{"compound": "NiGe", "space_group": "#129", "system": "(001)-oriented surface, thickness t = 9.6 Å", "method": "PBEsol+DMFT", "highest long-lived on-site d-electron moment in the paramagnetic (PM) phase [μ_B]": 0.048, "largest unscreened (instantaneous) d-shell local moment [μ_B]": 0.983, "mass enhancement m*/m": 1.134}
{"compound": "HfTaFe₄", "space_group": "#216", "system": "substitutional Nb on the Ta site (Nb_Ta), 25% Nb doping", "method": "PBEsol+DMFT", "highest long-lived on-site d-electron moment in the paramagnetic (PM) phase [μ_B]": 0.872, "largest unscreened (instantaneous) d-shell local moment [μ_B]": 2.007}
{"compound": "Cu₂Sb₂S₅", "space_group": "#12", "system": "2D slab, 1L nanosheet", "method": "PBEsol+DMFT", "highest long-lived on-site d-electron moment in the paramagnetic (PM) phase [μ_B]": 0.030, "largest unscreened (instantaneous) d-shell local moment [μ_B]": 0.457, "mass enhancement m*/m": 1.014}
{"compound": "ScMn₂Al₅", "space_group": "#139", "system": "neutral Al-on-Sc antisite defect (Al_Sc), 32-atom supercell", "method": "PBEsol+DMFT", "highest long-lived on-site d-electron moment in the paramagnetic (PM) phase [μ_B]": 2.750, "largest unscreened (instantaneous) d-shell local moment [μ_B]": 3.095}
{"compound": "Fe4Ni5", "space_group": "I4/mmm", "system": "(100) surface, 3.8 Å film", "method": "PBEsol+DMFT", "highest long-lived on-site d-electron moment in the paramagnetic (PM) phase [μ_B]": 2.732, "largest unscreened (instantaneous) d-shell local moment [μ_B]": 2.888}
{"compound": "BaCo₂S₃", "space_group": "#63", "system": "substitutional Se on the S site (Se_S) (4-fold site), 1 in every 12 substituted", "method": "PBEsol+DMFT", "highest long-lived on-site d-electron moment in the paramagnetic (PM) phase [μ_B]": 1.091, "largest unscreened (instantaneous) d-shell local moment [μ_B]": 1.768}
{"compound": "TaV₃O₁₀", "space_group": "#115", "system": "substitutional N on the O site (N_O) (next to 1 V), 10% N doping", "method": "PBEsol+DMFT", "highest long-lived on-site d-electron moment in the paramagnetic (PM) phase [μ_B]": 0.282, "largest unscreened (instantaneous) d-shell local moment [μ_B]": 1.523}
{"compound": "Nb₂MnSi₂", "space_group": "#127", "method": "PBEsol+DMFT", "remark": "not the ground state", "highest long-lived on-site d-electron moment in the paramagnetic (PM) phase [μ_B]": 2.746, "largest unscreened (instantaneous) d-shell local moment [μ_B]": 3.101}
{"compound": "Co6BGe2", "space_group": "P-62m", "system": "neutral Co-on-Ge antisite, 27-atom cell", "method": "PBEsol+DMFT", "highest long-lived on-site d-electron moment in the paramagnetic (PM) phase [μ_B]": 0.750, "largest unscreened (instantaneous) d-shell local moment [μ_B]": 1.602}
{"compound": "Ba₃Hf₂MnO₉", "space_group": "#164", "system": "neutral Ba monovacancy (V_Ba) (site 2 of 2), 30-atom supercell", "method": "PBEsol+DMFT", "highest long-lived on-site d-electron moment in the paramagnetic (PM) phase [μ_B]": 2.933, "largest unscreened (instantaneous) d-shell local moment [μ_B]": 3.165}
{"compound": "MgFeRhPt", "space_group": "#216", "system": "substitutional Ag on the Rh site (Ag_Rh), 1 in every 8 substituted", "method": "PBEsol+DMFT", "highest long-lived on-site d-electron moment in the paramagnetic (PM) phase [μ_B]": 2.933, "largest unscreened (instantaneous) d-shell local moment [μ_B]": 3.053}
{"compound": "CrPd₄", "space_group": "#87", "method": "PBEsol+DMFT", "remark": "not the ground state", "highest long-lived on-site d-electron moment in the paramagnetic (PM) phase [μ_B]": 4.196, "largest unscreened (instantaneous) d-shell local moment [μ_B]": 4.308}
{"compound": "alpha-Cu₃V₂O₈", "system": "substitutional Ir on the vanadium site (Ir_V), 1 in every 4 substituted", "method": "PBEsol+DMFT", "highest long-lived on-site d-electron moment in the paramagnetic (PM) phase [μ_B]": 0.920, "largest unscreened (instantaneous) d-shell local moment [μ_B]": 1.444}
{"compound": "Ti₃Pt", "space_group": "#223", "system": "substitutional Cd on the Ti site (Cd_Ti), 16.7% Cd doping", "method": "PBEsol+DMFT", "highest long-lived on-site d-electron moment in the paramagnetic (PM) phase [μ_B]": 0.319, "largest unscreened (instantaneous) d-shell local moment [μ_B]": 1.669}
{"compound": "WMoSi₃C₅", "space_group": "#160", "system": "substitutional B on the C site (B_C) (next to 1 Mo and 3 Si), 1 in every 20 substituted", "method": "PBEsol+DMFT", "highest long-lived on-site d-electron moment in the paramagnetic (PM) phase [μ_B]": 0.120, "largest unscreened (instantaneous) d-shell local moment [μ_B]": 1.732}
{"compound": "Nb", "space_group": "#66", "method": "PBEsol+DMFT", "highest long-lived on-site d-electron moment in the paramagnetic (PM) phase [μ_B]": 0.099, "largest unscreened (instantaneous) d-shell local moment [μ_B]": 1.743, "mass enhancement m*/m": 1.112}